DFT results

r²SCAN+D3(BJ) gives the point defect I_Te (site 1 of 3) in ZrTe₃ in No. 11 (substituted fraction x = 1/24) a substitution energy of -0.35 eV.

HSE12s predicts that TaCoNiSi₃ in No. 160 (remark: doubtful: the gap is so narrow that the bands may be crossed or inverted) has a calculated band gap of 0.02 eV.

DFT (PBEsol) gives the neutral point defect Vac_Al in MgAu₈Al₂ in No. 2 (33-atom host supercell, chemical potentials taken from the elemental phases) (remark: doubtful) a formation energy of 1.75 eV.

MACE-MPA-0 (machine-learned potential) gives YScTa2O8 in P2 a formation energy of -3.39 eV/atom.